Calculated properties

When ZrMoAl in Amm2 is calculated with DFT-r2SCAN, the plasma energy is 2.30 eV, the root-mean-square Fermi velocity is 2.04 ×10⁵ m/s, the ρ0 × λ is 21.1 ×10⁻¹⁶ Ω m², the minimum plasma frequency is 2.20 eV, the maximum plasma frequency is 2.35 eV and the ρ0λ along the best axis is 20.3 ×10⁻¹⁶ Ω m². We ran DFT-r2SCAN on Ta6NbPt intermetallic in Amm2 and found that its plasma energy is 4.81 eV, its root-mean-square Fermi velocity is 4.31 ×10⁵ m/s, its ρ0 × λ is 10.5 ×10⁻¹⁶ Ω m², its minimum plasma frequency is 4.09 eV, its maximum plasma frequency is 5.48 eV and its ρ0λ along the best axis is 8.46 ×10⁻¹⁶ Ω m². We ran DFT-r2SCAN on nickel tin germanide (NiSnGe) in Pnma and found that its plasma energy is 5.43 eV, its root-mean-square Fermi velocity is 7.52 ×10⁵ m/s, its ρ0 × λ is 13.5 ×10⁻¹⁶ Ω m², its minimum plasma frequency is 5.19 eV, its maximum plasma frequency is 5.68 eV and its ρ0λ along the best axis is 12.4 ×10⁻¹⁶ Ω m². We ran DFT-r2SCAN on Ba2Rh2In3 intermetallic in C2/m and found that its plasma energy is 2.83 eV, its root-mean-square Fermi velocity is 4.43 ×10⁵ m/s, its ρ0 × λ is 29.5 ×10⁻¹⁶ Ω m², its minimum plasma frequency is 2.26 eV, its maximum plasma frequency is 3.43 eV and its ρ0λ along the best axis is 21.5 ×10⁻¹⁶ Ω m². We ran DFT-r2SCAN on Zr3Ru2IrGa3 in P-62m and found that its plasma energy is 3.40 eV, its root-mean-square Fermi velocity is 3.53 ×10⁵ m/s, its ρ0 × λ is 16.1 ×10⁻¹⁶ Ω m², its minimum plasma frequency is 2.94 eV, its maximum plasma frequency is 4.18 eV and its ρ0λ along the best axis is 11.1 ×10⁻¹⁶ Ω m². We ran DFT-r2SCAN on Hf6Pt7Al16 intermetallic in Fm-3m and found that its plasma energy is 2.81 eV, its root-mean-square Fermi velocity is 4.20 ×10⁵ m/s and its ρ0 × λ is 30.8 ×10⁻¹⁶ Ω m². When Zr3CuZn2 intermetallic in P4/mmm is calculated with DFT-r2SCAN, the plasma energy is 3.22 eV, the root-mean-square Fermi velocity is 2.78 ×10⁵ m/s, the ρ0 × λ is 14.9 ×10⁻¹⁶ Ω m², the minimum plasma frequency is 3.19 eV, the maximum plasma frequency is 3.23 eV and the ρ0λ along the best axis is 13.9 ×10⁻¹⁶ Ω m². When Hf6RuGa2 intermetallic in P-62m is calculated with DFT-r2SCAN, the plasma energy is 3.67 eV, the root-mean-square Fermi velocity is 3.27 ×10⁵ m/s, the ρ0 × λ is 13.3 ×10⁻¹⁶ Ω m², the minimum plasma frequency is 2.59 eV, the maximum plasma frequency is 5.20 eV and the ρ0λ along the best axis is 8.03 ×10⁻¹⁶ Ω m². When yttrium cobalt rhodium boride (YCo2Rh2B4) in P42mc is calculated with DFT-r2SCAN, the plasma energy is 1.69 eV, the root-mean-square Fermi velocity is 2.10 ×10⁵ m/s, the ρ0 × λ is 43.1 ×10⁻¹⁶ Ω m², the minimum plasma frequency is 0.94 eV, the maximum plasma frequency is 1.95 eV and the ρ0λ along the best axis is 34.4 ×10⁻¹⁶ Ω m². When uranium silicide (U3Si2) in P4/mbm is calculated with DFT-r2SCAN, the plasma energy is 1.40 eV, the root-mean-square Fermi velocity is 1.18 ×10⁵ m/s, the ρ0 × λ is 33.4 ×10⁻¹⁶ Ω m², the minimum plasma frequency is 1.33 eV, the maximum plasma frequency is 1.44 eV and the ρ0λ along the best axis is 32.2 ×10⁻¹⁶ Ω m². We ran DFT-r2SCAN on TaV2Ga2 intermetallic in P4/mbm and found that its plasma energy is 2.97 eV, its root-mean-square Fermi velocity is 3.62 ×10⁵ m/s, its ρ0 × λ is 20.7 ×10⁻¹⁶ Ω m², its minimum plasma frequency is 2.19 eV, its maximum plasma frequency is 4.10 eV and its ρ0λ along the best axis is 10.9 ×10⁻¹⁶ Ω m². When IrPt2Sn4 intermetallic in R-3m is calculated with DFT-r2SCAN, the plasma energy is 5.80 eV, the root-mean-square Fermi velocity is 9.16 ×10⁵ m/s, the ρ0 × λ is 13.7 ×10⁻¹⁶ Ω m², the minimum plasma frequency is 3.91 eV, the maximum plasma frequency is 6.54 eV and the ρ0λ along the best axis is 10.8 ×10⁻¹⁶ Ω m².